an excess hydrogen atom in a-Ti35Al15N50 (ensemble average over cells, no zero-point contribution) was studied in RPBE on rescaled r2SCAN geometries (remark: not checked against measurements; a learned potential made the glass), where its solution energy at the most stable site (per atom, from H2 gas) equals -0.40 eV.
an extra C atom in amorphous TiSi (mean over cells, without zero-point energy) was studied in RPBE on rescaled r2SCAN geometries (remark: not checked against measurements; a learned potential made the glass), where its solution energy at the most stable site (per atom, from diamond) equals -0.65 eV.
Within r²SCAN, an excess boron atom in a-Ta2N (ensemble average over cells, no zero-point contribution) (remark: not checked against measurements; a learned potential made the glass) is found to have a solution energy at the most stable site (per atom, from α-rhombohedral B) of -1.49 eV.
Within RPBE on rescaled r2SCAN geometries, an excess hydrogen atom in a-Ti60Ni40 (one cell, deepest site, neighbors: Ti (1.88 Å), Ti (1.90 Å), Ti (1.92 Å), Ti (1.93 Å), ZPE excluded) (remark: the same calculation in r2SCAN missed its lab check on diffusion barriers; a learned potential made the glass) is found to have a solution energy at the most stable site (per atom, from H2 gas) of -0.55 eV.
an extra F atom in amorphous Ru50Ta50 (in one cell, at the most stable site, with nearby atoms Ta 2.12, Ta 2.17, Ta 2.21, Ta 2.23 Å away, without zero-point energy) was studied in r²SCAN (remark: not checked against measurements; a learned potential made the glass), where its solution energy at the most stable site (per atom, from F2 gas) equals -2.07 eV.
an excess oxygen atom in a-W2N (one cell, deepest site, neighbors: W (2.05 Å), W (2.10 Å), W (2.11 Å), W (2.17 Å), ZPE excluded) was studied in PBEsol on rescaled r2SCAN geometries (remark: not checked against measurements; a cell of the glass isn't fully settled; a learned potential made the glass), where its solution energy at the most stable site (per atom, from triplet O2 gas) equals -3.52 eV.
Within r²SCAN, an excess hydrogen atom in a-Pd80Si20 (in one cell, at the most stable site, with nearby atoms Pd 1.75, Pd 1.90, Pd 2.04, Pd 2.19, Pd 2.23 Å away, without zero-point energy) (remark: this method missed its lab check on diffusion barriers; a learned potential made the glass) is found to have a solution energy at the most stable site (per atom, from H2 gas) of -0.11 eV.
an excess oxygen atom in a-WSi2 (ensemble average over cells, no zero-point contribution) was studied in r²SCAN (remark: not checked against measurements; the glass itself settled at a site, which makes this unsure; a learned potential made the glass), where its solution energy at the most stable site (per atom, from triplet O2 gas) equals -3.05 eV.
an excess chlorine atom in a-Ti37Al27C36 (in one cell, at the most stable site, with nearby atoms Al 2.34, Ti 2.58, Al 2.62, Al 2.69 Å away, without zero-point energy) was studied in PBEsol on rescaled r2SCAN geometries (remark: not checked against measurements; a site's energy may be too low, if the glass itself settled; a most stable site has a host atom moved to another place, and a lower one may have been missed; a learned potential made the glass), where its solution energy at the most stable site (per atom, from Cl2 gas) equals -0.60 eV.
an excess chlorine atom in a-Ta2N (ensemble average over cells, no zero-point contribution) was studied in RPBE on rescaled r2SCAN geometries (remark: not checked against measurements; the glass itself settled at a site, which makes this unsure; a most stable site has a host atom moved to another place, and a lower one may have been missed; a cell of the glass isn't fully settled; a learned potential made the glass), where its solution energy at the most stable site (per atom, from Cl2 gas) equals -0.39 eV.
Within RPBE on rescaled r2SCAN geometries, an excess carbon atom in a-TaN (in one cell, at the most stable site, with nearby atoms Ta 2.11, Ta 2.16, Ta 2.16, Ta 2.19, Ta 2.27, Ta 2.31 Å away, without zero-point energy) (remark: not checked against measurements; a most stable site has a host atom moved to another place, and a lower one may have been missed; a learned potential made the glass) is found to have a solution energy at the most stable site (per atom, from diamond) of -0.54 eV.
an extra O atom in amorphous Ru70Ta30 (in one cell, at the most stable site, with nearby atoms Ta 2.10, Ta 2.16, Ta 2.16, Ta 2.18, Ru 2.28 Å away, without zero-point energy) was studied in r²SCAN (remark: not checked against measurements; a most stable site has a host atom moved to another place, and a lower one may have been missed; a learned potential made the glass), where its solution energy at the most stable site (per atom, from triplet O2 gas) equals -2.84 eV.
an extra O atom in amorphous Ta75Si25 (in one cell, at the most stable site, with nearby atoms Ta 2.13, Ta 2.17, Ta 2.19, Ta 2.21, Ta 2.22, Ta 2.47 Å away, without zero-point energy) was studied in RPBE on rescaled r2SCAN geometries (remark: not checked against measurements; a learned potential made the glass), where its solution energy at the most stable site (per atom, from triplet O2 gas) equals -3.35 eV.
an extra H atom in amorphous Ta36Si14N50 (in one cell, at the most stable site, with nearby atoms Ta 1.83, Ta 1.90, N 2.24 Å away, without zero-point energy) was studied in r²SCAN (remark: not checked against measurements; a learned potential made the glass), where its solution energy at the most stable site (per atom, from H2 gas) equals -0.59 eV.
an excess oxygen atom in a-Ti37Al27C36 (1 cell, minimum-energy site, neighbor distances d(Al) = 1.75, 1.77, 1.83 Å, excl. ZPE) was studied in r²SCAN (remark: not checked against measurements; a learned potential made the glass), where its solution energy at the most stable site (per atom, from triplet O2 gas) equals -5.17 eV.
Within r²SCAN, an excess nitrogen atom in a-Ta2N (in one cell, at the most stable site, with nearby atoms Ta 2.10, Ta 2.11, Ta 2.15, Ta 2.17, Ta 2.20, Ta 2.22 Å away, without zero-point energy) (remark: not checked against measurements; a learned potential made the glass) is found to have a solution energy at the most stable site (per atom, from N2 gas) of -2.67 eV.